DFT results

r2SCAN+rVV10 gives polar orthorhombic (Pca2_1) HfO2, La on 12.5% of cation sites, Ti on 6.25% of cation sites, compensating O vacancies on 3.12% of O sites (fully relaxed (zero stress), one Hf26La4Ti2O62 SQS realization, single ferroelectric domain, Voigt axes 1 ∥ long lattice vector and 3 ∥ P counted from fluorite) (remark: not checked against measurements; the polar phase is strongly distorted) an elastic stiffness C11 of 262 GPa, an elastic stiffness C22 of 353 GPa, an elastic stiffness C33 of 340 GPa, an elastic stiffness C23 of 135 GPa, an elastic stiffness C13 of 82 GPa and an elastic stiffness C12 of 123 GPa.

r²SCAN predicts that Ga-doped wurtzite Al0.75Sc0.25N with Ga on 8.33% of cation sites ((0001)-oriented film at 0% biaxial strain, single Al32Sc12Ga4N48 special quasirandom structure, monodomain) (remark: not checked against measurements) has an elastic stiffness C11 of 327 GPa, an elastic stiffness C12 of 145 GPa, an elastic stiffness C13 of 125 GPa, an elastic stiffness C33 of 257 GPa and an elastic stiffness C44 of 103 GPa.

r2SCAN+rVV10 gives Sc-doped wurtzite AlN with Sc on 33.3% of cation sites ((0001)-oriented film at 0% biaxial strain, single Al32Sc16N48 special quasirandom structure, monodomain) (remark: not checked against measurements) an elastic stiffness C11 of 314 GPa, an elastic stiffness C12 of 152 GPa, an elastic stiffness C13 of 135 GPa, an elastic stiffness C33 of 209 GPa and an elastic stiffness C44 of 103 GPa.

LDA gives B-doped wurtzite GaN with B on 16.7% of cation sites ((0001)-oriented film at +2% biaxial strain, single Ga40B8N48 special quasirandom structure, monodomain) (remark: not checked against measurements) an elastic stiffness C11 of 331 GPa, an elastic stiffness C12 of 97 GPa, an elastic stiffness C13 of 95 GPa, an elastic stiffness C33 of 414 GPa and an elastic stiffness C44 of 109 GPa.

r²SCAN predicts that polar orthorhombic (Pca21) HfO2 with Mg on 3.12% of the cation sites and compensating vacancies on 1.56% of the O sites ((001) film at +2% biaxial strain, one quasi-random Hf31MgO63 cell, single domain, axis 1 the long one and 3 along the polarization as counted from fluorite) (remark: not checked against measurements) has an elastic stiffness C11 of 215 GPa, an elastic stiffness C22 of 366 GPa, an elastic stiffness C33 of 364 GPa, an elastic stiffness C23 of 105 GPa, an elastic stiffness C13 of 55 GPa and an elastic stiffness C12 of 59 GPa.

GGA-PBEsol predicts that Pca2₁ HfO2 with 9.38% Mg on cation sites, compensated by vacancies on 4.69% of O sites (fully relaxed (zero stress), one Hf29Mg3O61 SQS realization, single ferroelectric domain, Voigt axes 1 ∥ long lattice vector and 3 ∥ P counted from fluorite) (remark: not checked against measurements) has an elastic stiffness C11 of 323 GPa, an elastic stiffness C22 of 360 GPa, an elastic stiffness C33 of 362 GPa, an elastic stiffness C23 of 120 GPa, an elastic stiffness C13 of 106 GPa and an elastic stiffness C12 of 132 GPa.

GGA-PBEsol gives Gd-doped wurtzite AlN with Gd on 8.33% of cation sites ((0001)-oriented film at -3% biaxial strain, single Al44Gd4N48 special quasirandom structure, monodomain) (remark: not checked against measurements) an elastic stiffness C11 of 368 GPa, an elastic stiffness C12 of 169 GPa, an elastic stiffness C13 of 122 GPa, an elastic stiffness C33 of 376 GPa and an elastic stiffness C44 of 81 GPa.

GGA-PBEsol predicts that polar orthorhombic (Pca21) ZrO2 with S on 6.25% of the anion sites (fully relaxed Zr32O60S4 supercell, single-domain, x_1 along the long axis and x_3 along P, with P referenced to fluorite) (remark: not checked against measurements) has an elastic stiffness C11 of 332 GPa, an elastic stiffness C22 of 309 GPa, an elastic stiffness C33 of 307 GPa, an elastic stiffness C23 of 120 GPa, an elastic stiffness C13 of 106 GPa and an elastic stiffness C12 of 166 GPa.

r2SCAN+rVV10 gives (Zn, Ge)-codoped w-AlN with Zn on 25% and Ge on 25% of cation sites (zero external stress, random alloy modelled by one Al24Zn12Ge12N48 SQS, no domain walls) (remark: not checked against measurements) an elastic stiffness C11 of 353 GPa, an elastic stiffness C12 of 131 GPa, an elastic stiffness C13 of 100 GPa, an elastic stiffness C33 of 380 GPa and an elastic stiffness C44 of 97 GPa.

GGA-PBEsol predicts that wurtzite Zn0.67Mg0.33O with Ca on 8.33% of the cation sites (stress-free, one quasi-random Zn28Mg16Ca4O48 cell, single domain) (remark: not checked against measurements) has an elastic stiffness C11 of 185 GPa, an elastic stiffness C12 of 111 GPa, an elastic stiffness C13 of 99 GPa, an elastic stiffness C33 of 159 GPa and an elastic stiffness C44 of 39 GPa.

GGA-PBEsol predicts that wurtzite GaN with B on 8.33% of the cation sites ((0001) film at -3% biaxial strain, one quasi-random Ga44B4N48 cell, single domain) (remark: not checked against measurements) has an elastic stiffness C11 of 419 GPa, an elastic stiffness C12 of 179 GPa, an elastic stiffness C13 of 111 GPa, an elastic stiffness C33 of 453 GPa and an elastic stiffness C44 of 93 GPa.

GGA-PBEsol predicts that Pca2₁ HfO2 with 9.38% Cd on cation sites, compensated by vacancies on 4.69% of O sites (fully relaxed (zero stress), one Hf29Cd3O61 SQS realization, single ferroelectric domain, Voigt axes 1 ∥ long lattice vector and 3 ∥ P counted from fluorite) (remark: not checked against measurements) has an elastic stiffness C11 of 338 GPa, an elastic stiffness C22 of 352 GPa, an elastic stiffness C33 of 352 GPa, an elastic stiffness C23 of 127 GPa, an elastic stiffness C13 of 120 GPa and an elastic stiffness C12 of 143 GPa.